1. BaSnF4 (P4/nmm), element: F: r2SCAN-L mean ¹⁹F isotropic shielding 181 ppm, σ(¹⁹F) spread between sites 89 ppm